DFT results

wurtzite GaN (P63mc), vacancy of Ga next to interstitial F
functional: HSE06 hybrid DFT
remark: v_Ga–F_i can rearrange into a lower defect; shallow levels aren't counted
highest charge state in which the defect is stable: 1 e